Simulation summary

interphase-boundary diffusion of H along coincidence-matched Cu(111)/Ta-terminated WC-prototype TaN(0001), matched at 4:3 surface cells, rotated by 30°, TaN strained by -0.6% and -0.6% by r2SCAN meta-GGA (remark: this method missed its lab check; an idealized interface) → segregation energy from its most stable site in bulk Cu (negative if bound) -0.62 eV
tungsten at a Σ7 (321)[1̄11] symmetrical tilt grain boundary in face-centered cubic copper, 1.05 solute atoms per nm² by RPBE (remark: the same calculation in r2SCAN missed its lab check) → segregation energy from its most stable site in bulk Cu (negative if bound) (most stable site) -0.34 eV